crystal	system	method	closest bonding distance of adsorbate W to surface Rh [angstrom]
WF6 adsorbed on the clean Rh(111) surface	coverage 1.01 per nm², intact	rev-vdW-DF2	2.38